Calculated properties

Calculations on N on O's site next to Sn on In's site in InGaZnO4 (P2/m) (with its cations ordered, on the In site with 6 O neighbours at a mean 2.19 Å and the O site with 3 In + 1 Zn neighbours at a mean 2.12 Å, net spin 2 μB at charge +2 and 1 μB at charge +1, in a metastable form at charge +1) with DD-r2SCAN (remark: one charge is never the lowest (negative U); the pair isn't bound at some charges; from an extrapolated curve; such barriers missed their lab check, and real ones can be far lower) yield a classical electron capture barrier at charge +2 from the configuration coordinate diagram of 0.68 eV and an E$_b$,p (classical, CC diagram, q = +1 before capture) of 0.00 eV. Calculations on Al on Si's site next to a vacancy of O in alpha-quartz SiO2 (P3221) (net spin 1 μB at charge 0 and 0 μB at charge -1) with DD-r2SCAN (remark: one charge is never the lowest (negative U); such barriers missed their lab check, and real ones can be far lower) yield a classical electron capture barrier at charge 0 from the configuration coordinate diagram of 0.96 eV, a Marcus activation energy for electron capture by the defect in charge state 0 of 1.04 eV and a Marcus barrier for hole capture in charge state -1 of 1.28 eV. With r2SCAN, we obtain for As on Al's site in wurtzite AlN (P63mc) (net spin 1 μB at charge +1 and 0 μB at charge 0) (remark: one charge is never the lowest (negative U); one vibration describes it poorly; such barriers missed their lab check, and real ones can be far lower) a classical electron capture barrier at charge +1 from the configuration coordinate diagram of 1.30 eV, a Marcus activation energy for electron capture by the defect in charge state +1 of 0.24 eV, an E$_b$,p (classical, CC diagram, q = 0 before capture) of 0.50 eV and a Marcus barrier for hole capture in charge state 0 of 0.23 eV. Calculations on the (Bi$_{Si}$–Au$_{Si}$) defect complex in silicon-I (net spin 0 μB at charge 0 and 1 μB at charge -1) with HISS (remark: the spin is unsure; such barriers missed their lab check, and real ones can be far lower) yield a classical electron capture barrier at charge 0 from the configuration coordinate diagram of 0.49 eV, a Marcus activation energy for electron capture by the defect in charge state 0 of 0.34 eV and a Marcus barrier for hole capture in charge state -1 of 1.03 eV.